DFT results

HSE06 hybrid DFT gives a vacant nitrogen site complexed with an interstitial hydrogen atom (Va_N–H_i) in Si2N2O [Cmc2_1] (charge +1, spin 1/2, about C1 symmetry, nucleus: O with 2 Si at 1.60 to 1.66 Å, 1.6 Å from the atom with the most spin) (remark: this charge is never the stable one) a spin-up minus spin-down p occupation in the atom's PAW sphere of 0.020 electrons.